Relaxed structures from a DFT study of C on Al's site next to Ca on Al's site in Al2O3 (R-3c)

They can include metastable forms and reference structures, such as a clean host or a free molecule. Learned potentials proposed many of the starting structures, and made any amorphous part.

A periodic cell (Al74CCaO114, charge -1, net moment 1 μB), relaxed in DD-r2SCAN (32.2% exact exchange):
190
Lattice="4.7188 10.8976 -4.2966 7.0782 -9.5354 -4.2966 -11.797 -1.3622 -4.2966" pbc="T T T"
O -0.737 -1.462 -11.81
O 1.627 0.111 -11.814
O -0.916 1.365 -11.818
Al -0.008 0.004 -10.974
Al -0.008 -2.721 -10.493
Al -2.367 1.368 -10.511
Al 2.366 1.35 -10.504
O -1.666 -5.351 -9.662
O -3.821 -4.09 -9.686
O 0.762 -4.119 -9.699
O -1.663 -2.83 -9.671
O -3.992 -1.252 -9.657
O 0.661 -1.219 -9.652
O 3.262 -0.006 -9.661
O -3.996 1.253 -9.658
O 0.714 1.261 -9.667
O 5.428 1.332 -9.678
O -1.635 2.827 -9.669
O 3.079 2.837 -9.676
O -3.811 4.051 -9.696
O 0.917 4.091 -9.676
O -1.637 5.326 -9.676
O 2.749 -2.829 -9.628
O 5.56 -1.019 -9.625
O -1.469 0.021 -9.648
Al -0.001 2.732 -8.861
Al -4.736 -5.458 -8.848
Al -0.013 -5.458 -8.837
Al -2.366 -1.366 -8.827
Al 2.293 -1.356 -8.803
Al 7.109 -1.303 -8.819
Al -4.733 2.725 -8.818
Al 4.722 2.746 -8.836
Al -2.368 6.795 -8.738
Al -4.732 -8.172 -8.355
Al -2.369 -4.092 -8.353
Al 2.412 -4.147 -8.367
Al -4.731 -0.005 -8.355
Al -0.021 0.009 -8.35
Al 4.739 0.027 -8.364
Al 9.449 0.02 -8.354
Al -2.373 4.085 -8.361
Al 2.388 4.075 -8.386
Al -4.71 8.165 -8.348
O 6.347 -2.63 -7.58
O -5.467 3.954 -7.56
O -3.159 5.5 -7.606
O -0.82 6.735 -7.581
O -3.085 8.117 -7.582
O -0.92 -9.534 -7.521
O -3.092 -8.281 -7.528
O -5.443 -6.704 -7.526
O -0.734 -6.708 -7.527
O -3.285 -5.459 -7.537
O 1.419 -5.457 -7.508
O -5.444 -4.203 -7.532
O -0.753 -4.197 -7.5
O -3.087 -2.617 -7.522
O 1.607 -2.61 -7.462
O -5.628 -1.373 -7.519
O -0.932 -1.351 -7.505
O 3.812 -1.359 -7.536
O 8.524 -1.365 -7.529
O -3.099 -0.126 -7.517
O 1.621 -0.105 -7.513
O 6.375 -0.092 -7.474
O -5.424 1.463 -7.509
O -0.731 1.484 -7.482
O 4.012 1.476 -7.519
O 8.721 1.476 -7.507
O -3.245 2.716 -7.498
O 1.484 2.694 -7.549
O 6.168 2.734 -7.5
O -0.685 3.95 -7.534
O 4.001 3.976 -7.525
O 8.723 3.977 -7.524
O -7.83 5.564 -7.546
O 1.695 5.552 -7.549
O -5.67 6.814 -7.536
O 3.955 -4.119 -7.439
Al 0.094 5.406 -6.771
Al -7.082 -6.808 -6.682
Al -2.363 -6.811 -6.7
Al 2.334 -6.822 -6.669
Al -4.72 -2.733 -6.679
Al -0.009 -2.728 -6.678
Al 4.707 -2.723 -6.668
Al 9.451 -2.718 -6.668
Al -2.399 1.32 -6.717
Al 2.401 1.33 -6.683
Al -7.055 1.354 -6.677
Al 7.09 1.375 -6.67
Al -4.771 5.431 -6.673
Al 4.73 5.449 -6.684
Al -2.355 9.514 -6.693
Al 4.618 -5.443 -6.319
Al 0.128 2.707 -6.264
Al 2.342 -9.533 -6.197
Al -4.729 -5.444 -6.214
Al 0.003 -5.439 -6.218
Al -7.073 -1.382 -6.192
Al -2.359 -1.358 -6.199
Al 2.345 -1.39 -6.199
Al 7.078 -1.348 -6.204
Al -9.425 2.711 -6.208
Al 4.741 2.718 -6.213
Al -4.703 2.781 -6.165
Al 2.384 6.82 -6.221
Al 7.087 6.81 -6.193
Ca -2.354 6.678 -5.858
O 0.902 -6.797 -5.366
O 5.645 -6.792 -5.393
O -1.631 -5.561 -5.384
O 7.79 -5.563 -5.412
O -8.716 -3.972 -5.378
O -3.967 -3.977 -5.403
O 0.71 -3.97 -5.355
O 5.45 -4.001 -5.407
O -6.149 -2.741 -5.368
O -1.448 -2.708 -5.364
O -8.726 -1.462 -5.392
O -3.985 -1.465 -5.37
O 0.708 -1.458 -5.352
O 5.449 -1.483 -5.376
O -6.344 0.099 -5.372
O 3.095 0.09 -5.375
O -1.638 0.173 -5.377
O 0.947 1.349 -5.374
O -8.527 1.35 -5.374
O -3.757 1.4 -5.358
O 5.638 1.357 -5.36
O -6.369 2.59 -5.371
O 3.12 2.583 -5.372
O 0.883 4.167 -5.433
O 5.434 4.189 -5.378
O -4.133 4.254 -5.417
O 3.287 5.453 -5.377
O 0.698 6.687 -5.395
O 5.441 6.702 -5.377
O 3.083 8.288 -5.374
O 0.947 9.559 -5.364
O 3.052 -8.085 -5.323
O 3.055 -5.557 -5.348
O 3.27 -2.702 -5.322
O -1.428 2.728 -5.213
O -1.243 5.01 -5.248
Al 4.713 -8.151 -4.553
Al -2.345 -4.086 -4.552
C -1.566 3.905 -4.582
Al 2.353 -4.085 -4.527
Al -9.433 -0.01 -4.529
Al -4.711 0 -4.526
Al -0.006 0.013 -4.529
Al 4.726 -0.013 -4.526
Al 2.434 4.052 -4.543
Al 4.722 8.172 -4.528
Al 2.362 -6.805 -4.054
Al -4.72 -2.744 -4.059
Al 0.008 -2.715 -4.055
Al 4.712 -2.735 -4.056
Al 2.377 1.341 -4.055
Al -7.079 1.356 -4.059
Al 0.138 5.496 -4.07
Al 4.719 5.459 -4.065
Al -2.404 1.402 -3.986
O -0.856 4.003 -3.354
O 1.635 -5.337 -3.217
O -0.904 -4.08 -3.224
O 3.805 -4.09 -3.22
O -3.075 -2.841 -3.221
O 1.634 -2.833 -3.215
O -5.428 -1.25 -3.23
O 4.006 -1.253 -3.217
O -0.731 -1.248 -3.223
O -3.276 -0.01 -3.219
O 1.447 -0.005 -3.221
O -5.446 1.245 -3.23
O -0.719 1.241 -3.215
O 4.009 1.246 -3.222
O 1.651 2.817 -3.223
O 3.816 4.076 -3.227
O 1.676 5.335 -3.22
O -3.117 2.739 -3.077
Al -2.363 -1.359 -2.384
Al 2.368 -1.37 -2.376
Al 0.03 2.662 -2.349
Al 0.003 -0.02 -1.907
O 0.907 -1.363 -1.074
O -1.63 -0.098 -1.073
O 0.725 1.459 -1.069

A periodic cell (Al74CCaO114, charge -2), relaxed in DD-r2SCAN (32.2% exact exchange):
190
Lattice="4.7188 10.8976 -4.2966 7.0782 -9.5354 -4.2966 -11.797 -1.3622 -4.2966" pbc="T T T"
O -0.749 -1.463 -11.812
O 1.629 0.105 -11.818
O -0.912 1.358 -11.801
Al -0.007 0 -10.979
Al -0.03 -2.722 -10.501
Al -2.368 1.373 -10.501
Al 2.375 1.353 -10.51
O -1.667 -5.347 -9.666
O -3.83 -4.095 -9.691
O 0.756 -4.119 -9.71
O -1.674 -2.831 -9.675
O -3.995 -1.258 -9.659
O 0.66 -1.225 -9.656
O 3.267 -0.008 -9.664
O -4.011 1.237 -9.673
O 0.727 1.251 -9.676
O 5.435 1.337 -9.682
O 3.098 2.837 -9.679
O -3.827 4.062 -9.686
O 0.945 4.086 -9.694
O 2.744 -2.838 -9.627
O 5.571 -1.005 -9.633
O -1.469 0.014 -9.65
O -1.638 2.821 -9.647
O -1.634 5.333 -9.645
Al 0.009 2.727 -8.896
Al -4.742 -5.467 -8.84
Al -0.018 -5.455 -8.839
Al -2.372 -1.366 -8.829
Al 2.294 -1.357 -8.804
Al 7.111 -1.359 -8.825
Al -4.729 2.726 -8.84
Al 4.738 2.753 -8.837
Al -2.377 6.801 -8.756
Al -2.375 -4.091 -8.36
Al 2.414 -4.144 -8.355
Al -4.734 0 -8.356
Al -0.018 0.007 -8.36
Al 4.751 0.026 -8.365
Al 9.436 0.016 -8.358
Al 2.4 4.069 -8.394
Al -4.712 8.168 -8.356
Al -4.737 -8.167 -8.343
Al -2.372 4.093 -8.148
O 6.32 -2.654 -7.616
O -3.32 2.633 -7.567
O 1.527 2.675 -7.554
O -5.481 3.952 -7.556
O -0.542 3.972 -7.61
O -7.841 5.562 -7.551
O -3.233 5.572 -7.638
O 1.721 5.555 -7.552
O -0.826 6.745 -7.586
O -3.084 8.139 -7.592
O -0.915 -9.531 -7.522
O -3.085 -8.296 -7.513
O -5.447 -6.7 -7.492
O -0.734 -6.704 -7.531
O -3.281 -5.443 -7.523
O 1.415 -5.449 -7.512
O -5.442 -4.195 -7.519
O -0.753 -4.192 -7.506
O 3.96 -4.105 -7.467
O -3.088 -2.615 -7.523
O 1.603 -2.609 -7.465
O -5.628 -1.371 -7.52
O -0.93 -1.351 -7.507
O 3.81 -1.355 -7.542
O 8.516 -1.377 -7.535
O -3.095 -0.125 -7.517
O 1.624 -0.109 -7.516
O 6.377 -0.1 -7.476
O -5.462 1.451 -7.516
O -0.708 1.484 -7.516
O 4.025 1.473 -7.518
O 8.72 1.471 -7.509
O 6.173 2.737 -7.507
O 4.009 3.978 -7.528
O 8.722 3.976 -7.5
O -5.687 6.823 -7.539
Al 0.131 5.449 -6.773
Al -2.363 -6.808 -6.707
Al 2.361 -6.8 -6.667
Al -4.719 -2.731 -6.68
Al -0.012 -2.727 -6.679
Al 4.707 -2.727 -6.668
Al 9.426 -2.74 -6.687
Al -2.378 1.331 -6.711
Al 2.419 1.321 -6.686
Al -7.078 1.35 -6.678
Al 7.088 1.371 -6.675
Al -4.799 5.439 -6.673
Al 4.733 5.453 -6.689
Al -2.347 9.527 -6.698
Al -7.086 -6.806 -6.609
Al 4.723 -5.44 -6.412
Al 0.169 2.697 -6.288
Al 2.351 -9.528 -6.196
Al -4.734 -5.444 -6.204
Al 0.01 -5.438 -6.22
Al -7.076 -1.38 -6.196
Al -2.361 -1.351 -6.203
Al 2.342 -1.391 -6.2
Al 7.073 -1.353 -6.21
Al -9.441 2.709 -6.197
Al -4.737 2.75 -6.192
Al 4.739 2.721 -6.214
Al 2.38 6.816 -6.211
Al 7.091 6.812 -6.195
C -1.968 3.975 -5.929
Ca -2.359 6.719 -5.869
O -1.576 2.753 -5.477
O 0.913 -6.79 -5.369
O -1.618 -5.557 -5.384
O 3.082 -5.555 -5.367
O -8.726 -3.952 -5.392
O -3.963 -3.973 -5.394
O 0.714 -3.966 -5.36
O 5.434 -3.967 -5.365
O -6.149 -2.734 -5.372
O -1.448 -2.704 -5.366
O -8.73 -1.456 -5.399
O -3.983 -1.464 -5.37
O 0.704 -1.452 -5.355
O 5.447 -1.473 -5.383
O -6.348 0.097 -5.369
O 3.089 0.092 -5.377
O -1.639 0.178 -5.382
O -8.524 1.348 -5.372
O -3.779 1.39 -5.364
O 0.938 1.351 -5.376
O 5.631 1.355 -5.364
O -6.381 2.589 -5.371
O 3.114 2.589 -5.369
O 0.849 4.149 -5.42
O -4.157 4.228 -5.412
O 5.432 4.192 -5.384
O -1.323 4.945 -5.357
O 3.282 5.45 -5.379
O 0.674 6.643 -5.402
O 5.437 6.705 -5.38
O 3.078 8.285 -5.375
O 0.943 9.545 -5.366
O 3.064 -8.082 -5.326
O 5.646 -6.819 -5.345
O 7.843 -5.578 -5.308
O 3.264 -2.696 -5.326
Al -2.337 -4.083 -4.551
Al 4.719 -8.148 -4.538
Al 2.372 -4.096 -4.538
Al -9.441 -0.007 -4.533
Al -4.71 0.006 -4.525
Al -0.016 0.02 -4.527
Al 4.723 -0.015 -4.529
Al 2.41 4.064 -4.527
Al 4.716 8.176 -4.533
Al 2.383 -6.796 -4.06
Al -4.72 -2.739 -4.065
Al 0.015 -2.711 -4.057
Al 4.716 -2.748 -4.055
Al -7.076 1.359 -4.059
Al 2.369 1.351 -4.051
Al 4.711 5.455 -4.068
Al -2.411 1.439 -3.992
Al 0.002 5.301 -4.005
O 1.635 -5.334 -3.227
O -0.898 -4.072 -3.224
O 3.804 -4.089 -3.203
O -3.076 -2.841 -3.218
O 1.634 -2.829 -3.22
O 4.006 -1.253 -3.224
O -5.422 -1.243 -3.234
O -0.735 -1.242 -3.226
O -3.271 0.001 -3.221
O 1.439 -0.002 -3.228
O 4.001 1.24 -3.224
O -5.443 1.255 -3.226
O -0.728 1.268 -3.246
O 1.66 2.813 -3.208
O 3.81 4.079 -3.226
O 1.654 5.319 -3.229
O -3.12 2.768 -3.12
O -0.791 4.067 -3.069
Al -2.365 -1.353 -2.386
Al 2.363 -1.366 -2.384
Al 0.011 2.706 -2.339
Al -0.002 -0.003 -1.911
O 0.898 -1.358 -1.081
O -1.633 -0.1 -1.075
O 0.725 1.455 -1.072

A periodic cell (Al74CCaO114), relaxed in r2SCAN:
190
Lattice="4.7594 10.9914 -4.332 7.1392 -9.6175 -4.332 -11.8986 -1.3739 -4.332" pbc="T T T"
O -0.712 -1.481 -11.906
O 1.648 0.127 -11.922
O -0.924 1.375 -11.914
Al 0.011 0.018 -11.085
Al 0.021 -2.716 -10.581
Al -2.379 1.373 -10.593
Al 2.371 1.396 -10.601
O -4.032 -1.263 -9.752
O -1.449 -0.01 -9.76
O 0.735 1.271 -9.755
O -3.858 4.078 -9.789
O -1.664 5.37 -9.75
O -1.634 -5.37 -9.737
O -3.831 -4.126 -9.742
O 0.922 -4.022 -9.706
O -1.644 -2.848 -9.748
O 3.478 -2.625 -9.707
O 5.391 -1.38 -9.693
O 0.771 -1.241 -9.747
O 3.304 0.035 -9.734
O 5.474 1.204 -9.732
O -4.032 1.254 -9.746
O -1.653 2.852 -9.736
O 3.101 2.863 -9.74
O 0.906 4.129 -9.72
Al -4.768 -5.502 -8.891
Al 0.005 -5.477 -8.909
Al -2.377 -1.373 -8.905
Al -4.776 2.738 -8.922
Al -0.01 2.739 -8.913
Al 4.755 2.758 -8.911
Al 7.219 -1.381 -8.842
Al 2.376 -1.271 -8.842
Al -2.381 6.871 -8.734
Al -4.767 -8.235 -8.419
Al -2.381 -4.125 -8.4
Al -4.759 -0.004 -8.422
Al -0.008 0 -8.439
Al 9.542 0.014 -8.419
Al 4.731 0.079 -8.368
Al -2.405 4.123 -8.443
Al 2.377 4.128 -8.423
Al -4.748 8.254 -8.447
Al 2.339 -4.2 -8.348
O -3.191 5.531 -7.679
O -0.816 6.876 -7.728
O -3.135 8.228 -7.685
O -0.941 -9.584 -7.586
O -3.12 -8.345 -7.572
O -5.49 -6.759 -7.574
O -0.743 -6.754 -7.58
O -3.303 -5.496 -7.577
O 1.432 -5.534 -7.559
O -5.488 -4.235 -7.584
O -0.722 -4.231 -7.577
O -3.111 -2.633 -7.589
O 1.691 -2.617 -7.617
O 6.416 -2.635 -7.572
O -5.68 -1.369 -7.591
O -0.909 -1.385 -7.6
O 8.615 -1.369 -7.561
O -3.106 -0.125 -7.592
O 1.646 -0.089 -7.568
O 6.405 -0.125 -7.602
O -5.499 1.47 -7.585
O -0.717 1.476 -7.634
O 4.006 1.519 -7.563
O 8.79 1.476 -7.576
O 6.207 2.737 -7.585
O 1.441 2.773 -7.559
O -5.541 3.969 -7.639
O 4.025 4.016 -7.587
O 8.793 4 -7.582
O -7.849 5.614 -7.578
O 1.669 5.61 -7.572
O -5.655 6.88 -7.552
O 3.96 -4.158 -7.513
O 3.854 -1.316 -7.537
O -3.306 2.741 -7.549
O -0.792 4.049 -7.481
Al -4.769 5.423 -6.876
Al 4.768 5.494 -6.753
Al 0 5.612 -6.817
Al -2.446 9.615 -6.83
Al -7.142 -6.865 -6.737
Al -2.39 -6.86 -6.741
Al 2.393 -6.906 -6.719
Al -4.777 -2.751 -6.739
Al 0.014 -2.745 -6.747
Al 4.74 -2.742 -6.672
Al 9.567 -2.722 -6.702
Al -2.359 1.323 -6.74
Al -7.151 1.361 -6.742
Al 2.366 1.389 -6.711
Al 7.14 1.375 -6.74
Al 2.365 -9.643 -6.254
Al -0.004 -5.507 -6.251
Al 4.751 -5.494 -6.318
Al -2.386 -1.417 -6.255
Al -4.796 2.731 -6.269
Al 0.014 2.727 -6.271
Al 4.751 2.755 -6.257
Al 2.394 6.877 -6.263
Al -4.782 -5.483 -6.235
Al -7.145 -1.391 -6.239
Al 2.388 -1.36 -6.216
Al 7.142 -1.377 -6.216
Al -9.504 2.751 -6.233
Al 7.151 6.877 -6.245
O -3.986 -3.999 -5.466
O -8.818 -1.454 -5.457
O -1.523 2.339 -5.455
O -4.291 4.311 -5.479
O -1.662 6.058 -5.545
C -2.377 7.075 -5.455
O 3.086 -8.166 -5.387
O 0.915 -6.885 -5.413
O 5.685 -6.862 -5.41
O -1.651 -5.612 -5.412
O 3.105 -5.62 -5.409
O 7.896 -5.604 -5.385
O -8.799 -4.002 -5.424
O 0.744 -4.013 -5.432
O 5.476 -4.001 -5.398
O -1.441 -2.771 -5.424
O -6.211 -2.745 -5.438
O 3.294 -2.721 -5.378
O -4.038 -1.48 -5.416
O 0.735 -1.49 -5.425
O 5.494 -1.479 -5.405
O -1.665 -0.003 -5.401
O -6.418 0.11 -5.409
O 3.115 0.126 -5.406
O -8.605 1.374 -5.418
O -3.847 1.381 -5.404
O 0.944 1.365 -5.415
O 5.675 1.37 -5.429
O -6.438 2.635 -5.419
O 3.089 2.655 -5.418
O 5.471 4.225 -5.435
O 0.591 4.305 -5.37
O 3.281 5.489 -5.412
O 0.736 6.764 -5.387
O 5.481 6.756 -5.418
O 3.109 8.354 -5.403
O 0.907 9.594 -5.407
Ca -2.306 4.143 -4.871
Al 4.756 -8.233 -4.583
Al -2.376 -4.12 -4.584
Al 2.385 -4.132 -4.568
Al -9.531 0.004 -4.584
Al -4.766 0.004 -4.57
Al -0.016 -0.007 -4.578
Al 4.761 0.005 -4.557
Al 2.37 4.115 -4.564
Al 4.768 8.242 -4.572
Al 2.382 -6.873 -4.085
Al 0.005 -2.753 -4.092
Al 4.755 -2.752 -4.056
Al -4.754 -2.738 -4.129
Al -7.147 1.389 -4.094
Al -2.379 1.354 -4.071
Al 2.372 1.366 -4.075
Al 4.729 5.486 -4.113
Al 0.12 5.512 -3.942
O 1.645 -5.389 -3.258
O -3.093 -2.86 -3.255
O 1.646 -2.864 -3.251
O 4.031 -1.256 -3.251
O 1.453 -0.011 -3.256
O 4.027 1.267 -3.256
O 1.642 2.872 -3.257
O 3.833 4.111 -3.252
O -0.914 -4.126 -3.249
O 3.829 -4.127 -3.248
O -5.505 -1.282 -3.219
O -0.723 -1.278 -3.24
O -3.317 -0.021 -3.239
O -5.507 1.245 -3.236
O -0.724 1.245 -3.231
O -3.114 2.791 -3.179
O 1.725 5.403 -3.213
O -0.835 4.196 -3.146
Al -2.376 -1.381 -2.415
Al 2.383 -1.382 -2.405
Al -0.002 2.751 -2.387
Al 0 -0.002 -1.927
O 0.912 -1.373 -1.075
O -1.659 -0.117 -1.079
O 0.724 1.49 -1.083

A periodic cell (Al74CCaO114, charge -1, net moment 1 μB), relaxed in r2SCAN:
190
Lattice="4.7594 10.9914 -4.332 7.1392 -9.6175 -4.332 -11.8986 -1.3739 -4.332" pbc="T T T"
O -0.743 -1.475 -11.907
O 1.641 0.112 -11.911
O -0.924 1.377 -11.914
Al -0.008 0.003 -11.067
Al -0.009 -2.744 -10.578
Al -2.387 1.38 -10.596
Al 2.387 1.362 -10.589
O 0.77 -4.153 -9.779
O -3.854 -4.125 -9.766
O -1.677 -2.854 -9.751
O 5.475 1.342 -9.757
O 3.105 2.861 -9.756
O -3.844 4.086 -9.776
O 0.926 4.126 -9.756
O -1.651 5.372 -9.755
O -1.679 -5.396 -9.742
O 2.779 -2.855 -9.706
O -4.027 -1.262 -9.737
O 0.668 -1.23 -9.732
O 5.605 -1.03 -9.704
O -1.481 0.021 -9.727
O 3.29 -0.006 -9.741
O -4.031 1.264 -9.738
O 0.721 1.272 -9.747
O -1.649 2.851 -9.748
Al -4.777 -5.505 -8.924
Al -0.012 -5.503 -8.912
Al -2.387 -1.378 -8.902
Al 2.315 -1.369 -8.877
Al 7.168 -1.315 -8.893
Al -4.774 2.748 -8.893
Al -0.001 2.756 -8.937
Al 4.763 2.769 -8.911
Al -2.388 6.854 -8.811
Al 2.409 4.11 -8.454
Al -4.773 -8.243 -8.421
Al 2.437 -4.184 -8.433
Al -2.389 -4.127 -8.419
Al -4.773 -0.005 -8.422
Al -0.02 0.009 -8.417
Al 4.779 0.026 -8.43
Al 9.53 0.02 -8.421
Al -2.393 4.12 -8.427
Al -4.751 8.236 -8.414
O -3.184 5.548 -7.667
O -0.928 -9.616 -7.583
O -3.118 -8.353 -7.591
O -5.49 -6.762 -7.587
O -0.74 -6.765 -7.59
O -3.314 -5.506 -7.599
O 1.432 -5.504 -7.571
O -5.491 -4.239 -7.593
O -0.758 -4.232 -7.562
O 6.401 -2.653 -7.642
O -3.114 -2.639 -7.585
O -5.676 -1.385 -7.581
O -0.94 -1.362 -7.567
O 3.845 -1.37 -7.597
O 8.597 -1.377 -7.591
O -3.126 -0.128 -7.58
O 1.636 -0.106 -7.575
O -5.471 1.476 -7.572
O 4.047 1.488 -7.581
O 8.797 1.488 -7.568
O -3.272 2.74 -7.558
O 1.496 2.718 -7.612
O 6.221 2.758 -7.561
O -5.513 3.988 -7.623
O -0.691 3.985 -7.596
O 4.036 4.01 -7.587
O 8.799 4.011 -7.585
O -7.897 5.612 -7.608
O 1.71 5.6 -7.613
O -0.828 6.795 -7.643
O -5.718 6.872 -7.597
O -3.112 8.185 -7.644
O 3.988 -4.155 -7.497
O 1.622 -2.632 -7.524
O 6.429 -0.093 -7.536
O -0.737 1.497 -7.544
Al -2.383 -6.87 -6.758
Al -2.42 1.329 -6.776
Al 0.096 5.455 -6.832
Al -7.143 -6.866 -6.739
Al 2.353 -6.881 -6.726
Al -4.76 -2.756 -6.736
Al -0.008 -2.751 -6.736
Al 4.747 -2.747 -6.724
Al 9.532 -2.741 -6.725
Al 2.422 1.342 -6.74
Al -7.115 1.367 -6.734
Al 7.151 1.386 -6.727
Al -4.81 5.477 -6.729
Al 4.771 5.496 -6.742
Al -2.376 9.593 -6.75
Al 4.66 -5.49 -6.371
Al -4.77 -5.491 -6.264
Al 0.004 -5.486 -6.268
Al 7.139 -1.36 -6.253
Al -9.507 2.735 -6.257
Al 0.131 2.732 -6.314
Al 4.782 2.741 -6.263
Al 2.405 6.879 -6.271
Al 2.362 -9.616 -6.245
Al -7.134 -1.393 -6.241
Al -2.379 -1.37 -6.248
Al 2.365 -1.402 -6.247
Al -4.742 2.806 -6.213
Al 7.148 6.869 -6.242
Ca -2.374 6.736 -5.908
O 7.858 -5.611 -5.455
O 5.497 -4.035 -5.45
O 0.889 4.205 -5.479
O -4.168 4.292 -5.461
O 3.078 -8.155 -5.365
O 0.91 -6.856 -5.411
O 5.694 -6.852 -5.436
O -1.645 -5.609 -5.429
O 3.081 -5.605 -5.392
O -8.791 -4.006 -5.422
O -4.001 -4.011 -5.447
O 0.716 -4.004 -5.4
O -6.201 -2.764 -5.412
O -1.461 -2.732 -5.409
O 3.298 -2.724 -5.364
O -8.801 -1.475 -5.436
O -4.019 -1.478 -5.414
O 0.714 -1.47 -5.396
O 5.496 -1.496 -5.42
O -6.398 0.1 -5.416
O 3.121 0.091 -5.419
O -1.653 0.175 -5.422
O -8.6 1.362 -5.418
O -3.789 1.413 -5.401
O 0.955 1.362 -5.418
O 5.687 1.368 -5.404
O -6.424 2.613 -5.415
O 3.146 2.606 -5.417
O 5.481 4.225 -5.423
O 3.315 5.5 -5.422
O 0.703 6.744 -5.439
O 5.488 6.76 -5.421
O 3.11 8.359 -5.418
O 0.954 9.64 -5.408
O -1.441 2.753 -5.256
O -1.26 5.054 -5.29
Al 4.754 -8.221 -4.592
Al -2.365 -4.121 -4.592
Al 2.374 -4.121 -4.566
Al -9.514 -0.01 -4.569
Al -4.751 0 -4.564
Al -0.006 0.014 -4.568
Al 4.766 -0.013 -4.566
C -1.592 3.941 -4.623
Al 2.454 4.088 -4.584
Al 4.763 8.242 -4.567
Al 2.383 -6.864 -4.086
Al -4.761 -2.767 -4.091
Al 4.752 -2.759 -4.086
Al 0.008 -2.738 -4.086
Al -7.141 1.368 -4.091
Al 2.398 1.353 -4.086
Al 0.137 5.542 -4.1
Al 4.76 5.506 -4.096
Al -2.426 1.415 -4.016
O -0.862 4.042 -3.372
O -0.911 -4.115 -3.251
O -5.475 -1.262 -3.256
O -5.493 1.255 -3.256
O 3.848 4.111 -3.254
O 1.649 -5.383 -3.244
O 3.838 -4.125 -3.246
O -3.101 -2.866 -3.247
O 1.648 -2.857 -3.241
O -0.738 -1.258 -3.249
O 4.041 -1.264 -3.243
O -3.304 -0.01 -3.245
O 1.459 -0.005 -3.248
O -0.725 1.252 -3.242
O 4.044 1.257 -3.249
O 1.666 2.842 -3.249
O 1.691 5.381 -3.247
O -3.145 2.763 -3.101
Al -2.384 -1.371 -2.406
Al 2.389 -1.381 -2.397
Al 0.03 2.685 -2.37
Al 0.002 -0.021 -1.921
O 0.915 -1.375 -1.083
O -1.644 -0.099 -1.081
O 0.731 1.471 -1.078
